With r²SCAN, we obtain for an extra H atom in amorphous Cu50Zr50 (mean over cells, at the most stable site) (remark: a learned potential made the glass) a distance from H to the nearest host atom of 2.03 Å and a coordination number of H of 4.
Calculations on an added hydrogen atom in amorphous Ti35Si22N43 (mean over cells, at the highest saddle of the easiest endless path) with r²SCAN (remark: a learned potential made the glass) yield a distance from H to the nearest host atom of 1.64 Å and a coordination number of H of 3.3.